W2IrPt in P4/mmm by DFT-PBEsol (remark: without LO-TO splitting) -> highest phonon wavenumber at q = 0 (without LO–TO splitting) 194 cm-1
Sr4Pt2Cu6PbAs7 in Cm, intermediate pair by r²SCAN+rVV10 (remark: doubtful: the cells may differ in a second way, such as a distortion that only some of them made, so their differences needn't come from the stated change) -> defect–defect interaction energy (negative if attractive) -0.246 eV
Mg4In4Sn in I4/mmm by r²SCAN+SOC -> density of states within about 0.2 eV of the Fermi energy 0.406 states/eV per atom
Ru3Te8 in R-3, point defect O_i×, supercell of 33 atoms, under ruthenium-rich conditions by DFT-PBEsol -> formation enthalpy -0.85 eV
Ti2HgCl4 in C2/m by MACE-MPA-0+D3(BJ) (machine-learned potential) -> polycrystalline shear modulus in the Voigt-Reuss-Hill approximation 9.79 GPa, polycrystalline Young's modulus (Hill) 24.12 GPa, Poisson's ratio (Voigt–Reuss–Hill average) 0.232
La3ZnO in Imma, neutral Zn vacancy, 30-atom cell, from the pure elements by DFT-r2SCAN -> formation enthalpy 1.69 eV
HP2-silicon(IV) sulfide in P2_1/c, point defect W_Si (site 1 of 3), site fraction 1/12 by OFR2 -> net spin magnetization integrated over the cell 2.001 μ_B, largest atomic spin magnetic moment 1.303 μ_B
palladium(IV) fluoride in Fdd2, (100) surface, 13.8-Å-thick slab by r²SCAN-L -> ionization potential (IP) 8.64 eV
Y3Pt2Si3 in Cmcm, (110) surface, 7.8-Å-thick slab by DFT-r2SCAN -> surface energy 1.77 J/m^2
gadolinium(III) sulfide in Pnma, (001) surface, 15.1-Å-thick slab by DFT-PBEsol -> ionization potential (IP) 4.45 eV
ZnGa5O8 in I-4m2, point defect V_Ga× (4-fold site), 28-atom simulation cell by DFT-r2SCAN -> density of states within about 0.4 eV of the Fermi energy 0.302 states/eV per atom
In4GaP5 in I-4m2, (100) surface, 6.1 Å film by DFT-r2SCAN -> electron affinity (EA) 4.64 eV